We ran r2SCAN ΔSCF on r2SCAN+rVV10 geometries on a surface Ti atom (bonded to 5 O, and to O of the adsorbate; 1.6 Å below the adsorbate-free surface's top heavy atom) beside the adsorbed product of the step O-Ti(C5Me5)(OMe)2* + H2O → O-Ti(C5Me5)(OH)(OMe)* + MeOH (earlier: Ti(C5Me5)(OMe)3 binds at O-H and loses OMe as MeOH) on TiO2(001) (anatase, hydroxylated, terminal OH at 4.7 nm⁻²) (adsorption density 0.78 nm⁻²) (remark: its lab check passed, but had no case like this; the real surface's full reconstruction is left out; the product may have lower forms; less sure for a transition metal in a compound) and found that its initial-state Ti 2p3/2 chemical shift referenced to the substrate signal is -0.02 eV.

When a Ti atom (bonded to 4 N, and to N of the surface) of intact adsorbed Ti(NMe2)4 on bare β-Si3N4(0001) (coverage 0.67 per nm²) is calculated with r2SCAN ΔSCF on r2SCAN+rVV10 geometries (remark: not checked against measurements; the surface is metastable, as it has a lower form; at best metastable, as a reacted form is lower; less sure for a transition metal in a compound), the initial-state part of the Ti 2p3/2 shift (relative to Ti bonded to 4 N in gaseous Ti(NMe2)4) is 3.97 eV.

We ran r2SCAN ΔSCF on r2SCAN+rVV10 geometries on a Ti atom (in Cl3Ti; bonded to 3 Cl, and to O of the surface) of the adsorbed product of the step O-H* + TiCl4 → O-TiCl3* + HCl on OH/H-terminated Ge(100)-(2×1) (one of each per dimer, all OH on the same side of the dimer row) (adsorption density 0.78 nm⁻²) (remark: not checked against measurements; the product may have lower forms; less sure for a transition metal in a compound) and found that its initial-state Ti 2p3/2 chemical shift referenced to Ti bonded to 4 Cl atoms in the free TiCl4 molecule is -0.98 eV.